First-principles data

crystal  symmetry  system  theory  remark  result
zinc-blende AlP  F-43m, #216  point defect Cu_{i}, charge +1, no free-carrier scattering, 1e20 defects/cm³  PBEsol (partly with r²SCAN force constants) + T-matrix and Boltzmann transport  the same calculation in r2SCAN missed its lab check on dopants that give free carriers; the defect's scattering is probably a little low  lattice thermal conductivity at 300 K (with only the defect's force-constant change, as if it had no mass) 70.0 W/(m K)
Si0.5Ge0.5(100)-(2×1) with one H per dimer atom, after taking up 3.3 HF per nm²  -  removal of one surface atom as GeF4(g), 1.23 nm² cell  r²SCAN+rVV10  not checked against measurements; a rebuilt layer, which a real surface needn't reach; an upper bound; one random arrangement of the alloy  removal energy (at the easiest site found, with any ligands taken from the surface) 6.31 eV